DFT results

r2SCAN-D4//ωB97X-D3(BJ) predicts that gas-phase PH₃⁺ formation via e⁻ + InH₃(PH₃) → InH₃ + PH₃⁺ + 2e⁻ (remark: not checked against measurements) has a thermodynamic threshold energy at 0 K of 10.12 eV.
r2SCAN-D4//ωB97X-D3(BJ) predicts that the gas-phase dissociative ionization e⁻ + CF2=CFCH=CH2 → CH2CHCCF2⁺ + F + 2 e⁻ (parent molecule: 1,1,2-trifluoro-1,3-butadiene) has a thermodynamic threshold energy at 0 K of 13.38 eV.
PBE0-D3(BJ)//ωB97X-D3(BJ) predicts that the reaction SiClBr(g) + e⁻ → SiCl⁺(g) + Br⁻(g) + e⁻ (remark: not checked against measurements) has a thermodynamic threshold energy at 0 K of 7.92 eV.
CCSD(T)//ωB97X-D3(BJ) predicts that the gas-phase dissociative ionization e⁻ + SiMe2(NMe2)2 → SiMe2(NMe2)⁺ + NMe2 + 2 e⁻ (remark: not checked against measurements) has a thermodynamic threshold energy at 0 K of 9.59 eV.
PBE0-D3(BJ)//ωB97X-D3(BJ) gives the gas-phase dissociative electron attachment e⁻ + SiF(OMe)2 → SiF(OMe) + OCH3⁻ (remark: not checked against measurements) a thermodynamic threshold energy at 0 K of 1.39 eV.
r2SCAN-D4//ωB97X-D3(BJ) gives the gas-phase dissociative ionization e⁻ + IrCp(CO)(PF3) → Ir(CO)(PF3)⁺ + Cp + 2 e⁻ (remark: not checked against measurements) a thermodynamic threshold energy at 0 K of 12.31 eV.
PBE0-D3(BJ)//ωB97X-D3(BJ) predicts that electron-impact ion-pair formation from gas-phase Ru(C₂H₄)(CO) producing Ru(CO)⁻ and C₂H₄⁺ (remark: not checked against measurements; a ground state's spin is unsure) has a thermodynamic threshold energy at 0 K of 10.66 eV.
B2GP-PLYP-D3(BJ)//ωB97X-D3(BJ) gives the gas-phase DI process e⁻ + NiO(OH) → 2e⁻ + NiO⁺ + OH (remark: not checked against measurements) a thermodynamic threshold energy at 0 K of 12.15 eV.
PBE0-D3(BJ)//ωB97X-D3(BJ) gives the gas-phase dissociative electron attachment e⁻ + Y(tBu)Cl2 → YCl2 + tBu⁻ (remark: not checked against measurements) a thermodynamic threshold energy at 0 K of 2.64 eV.
r2SCAN-D4//ωB97X-D3(BJ) gives the gas-phase dissociative ionization e⁻ + Ru(CO)2(CNMe) → Ru(CO)(CNMe)⁺ + CO + 2 e⁻ (CNMe: methyl isocyanide) (remark: not checked against measurements) a thermodynamic threshold energy at 0 K of 8.56 eV.
PBE0-D3(BJ)//ωB97X-D3(BJ) predicts that the gas-phase dissociative electron attachment e⁻ + AsH2(NMe2) → AsH(NMe2) + H⁻ (remark: not checked against measurements) has a thermodynamic threshold energy at 0 K of 2.15 eV.
B2GP-PLYP-D3(BJ)//ωB97X-D3(BJ) predicts that the gas-phase dissociative ionization e⁻ + POBr → PBr + O⁺ + 2 e⁻ (remark: not checked against measurements) has a thermodynamic threshold energy at 0 K of 20.01 eV.
ωB97M-V//ωB97X-D3(BJ) predicts that dissociative electron capture by gaseous MoOS₂ to give MoOS + S⁻ (remark: not checked against measurements; unsure, as CCSD(T) disagrees) has a thermodynamic threshold energy at 0 K of 1.84 eV.
PBE0-D3(BJ)//ωB97X-D3(BJ) predicts that the gas-phase ion-pair formation e⁻ + GeF2(NH2) → GeF2⁻ + NH2⁺ + e⁻ (remark: not checked against measurements) has a thermodynamic threshold energy at 0 K of 11.69 eV.
r2SCAN-D4//ωB97X-D3(BJ) predicts that the gas-phase dissociative electron attachment e⁻ + Ru(EtCp)Me → RuMe + EtCp⁻ (remark: not checked against measurements) has a thermodynamic threshold energy at 0 K of 2.23 eV.
ωB97M-V//ωB97X-D3(BJ) predicts that dissociative ionization of gaseous GaF(OH) into Ga(OH) + F⁺ + 2 e⁻ by electron impact (remark: not checked against measurements) has a thermodynamic threshold energy at 0 K of 20.55 eV.